- orthorhombic LiIrB in Fddd, crystal structure from r²SCAN, cell edges a, b, c in order of increasing length: r²SCAN with spin–orbit coupling + Boltzmann transport with a constant relaxation time (remark: the same calculation in r2SCAN missed its lab check on Hall coefficients for a constant mean free path) ordinary weak-field Hall coefficient at 295 K (negative if electron-like) (field along a) 37.3 ×10⁻¹⁰ m³/C, ordinary weak-field Hall coefficient at 295 K (negative if electron-like) (field along b) 19.6 ×10⁻¹⁰ m³/C, ordinary weak-field Hall coefficient at 295 K (negative if electron-like) (field along c) -13.2 ×10⁻¹⁰ m³/C, ordinary weak-field Hall coefficient at 295 K (negative if electron-like) (averaged over directions) 14.6 ×10⁻¹⁰ m³/C